Calculations on the reaction Ge-H* + SiCl4 → Ge-Cl* + SiHCl3 (ligand's swap with surface hydrogen) on Ge(100)-(2×1), with one H on each dimer atom (1.28 nm² cell) with HSE06-D3(BJ)//r2SCAN+rVV10 (remark: not checked against measurements) yield a transition-state energy relative to the adsorbed state of 1.43 eV, a transition-state energy relative to the separated reactants of 0.93 eV, a reverse reaction barrier relative to the adsorbed product state of 1.35 eV and an overall energy barrier including desorption (largest rise from any state to a later one) of 1.43 eV.
With HSE06-D3(BJ)//r2SCAN+rVV10 with a ωB97M-V cluster correction, we obtain for the etch step (*O)SiF3 + HF(g) + NH3(g) → *OH + NH3(g) + SiF4(g) (HF breaking the last Si-O back bond, with NH3 as the proton's relay; once the site has reacted with 2 HF) on hydroxylated α-quartz SiO2(10-10) with 7.6 vicinal silanols nm⁻² (cell area 1.31 nm²) (remark: r2SCAN+rVV10 missed its lab check on barriers; a higher saddle may lie on the way; a proton is already shared or passed in the adsorbed state) an intrinsic activation barrier (referenced to the adsorbed reactants) of 1.42 eV.
Calculations on the etch step (*Si)2(*SiH)Si• + PF5(g) → (*Si)2(*SiH)SiF + PF4(g) (the dangling bond taking F from PF5) on Si(100)-2×1 with the dangling bond of every dimer atom saturated by one H (cell area 1.18 nm²) with rev-vdW-DF2//r2SCAN+rVV10 (remark: r2SCAN+rVV10 missed its lab check on barriers; other bonds change too; semilocal DFT tends to lower or remove radicals' barriers) yield an intrinsic activation barrier (referenced to the adsorbed reactants) of 0.26 eV, a transition-state energy relative to the separated reactants of -0.20 eV, an activation energy of the reverse reaction starting from the adsorbed products of 0.59 eV and an overall energy barrier (largest increase from any state to a subsequent one, including desorption) of 0.41 eV.